Computed values

crystal; system; method; remark; result
HfO₂(001) (monoclinic, clean surface); "Si atom (in SiH3; bonded to 3 H, and to O of the surface) of reacted SiH4 (split into SiH3 (on Hf and O) and H (on Hf)), θ = 0.95 nm⁻²"; PBEsol ΔSCF on r2SCAN+rVV10 geometries; "not checked against measurements; the surface is metastable, as it has a lower form; other products may be lower"; Si 2p3/2 BE shift from Si with 4 bonded H neighbors in SiH₄ vapor 0.32 eV
Σ77 (8-23)[11-2] symmetric tilt grain boundary in CsCl-type RuAl; -; RPBE; not checked against measurements; work of separation 3.18 J/m²
polar o-Hf₀.₅Zr₀.₅O₂ with 6.25% of the cations replaced by Al and 1.56% of the O sites left vacant as compensation; (111) epitaxial film, -2% biaxial strain, alloy modeled by one Hf₁₅Zr₁₅Al₂O₆₃ SQS, polarization reversal of 32 formula units along the lowest path found without constraints; r2SCAN+rVV10; "not checked against measurements; the polar phase is strongly distorted"; activation barrier for ferroelectric switching 43.2 meV per formula unit
gas-phase dissociative ionization e⁻ + SnMe2(vinyl) → SnMe2 + C2H3⁺ + 2 e⁻; -; r2SCAN-D4//ωB97X-D3(BJ); not checked against measurements; thermodynamic threshold (T = 0 K) 10.72 eV